## PdAu2 in #166, (11-20) surface plane, 7.1 Å thick layer
PBEsol results
E_surf: 1.48 J/m2

## CaCdI4 in #12, Se dopant on an I site (next to 1 Ca and 2 Cd), site fraction 1/24
rVV10 results
substitution energy E_sub: 2.02 eV

## In7GaAs5Sb3 in R3m, neutral Sb vacancy (site 1 of 3), 48-atom cell, from the pure elements
PBEsol results
remark: doubtful: it relaxed to a cell whose proportions differ from the given one's by over 8%
formation enthalpy: 1.63 eV

## CsRbK2Ca4Sb4 in #107
PBEsol results
electron band mass: 0.62 m₀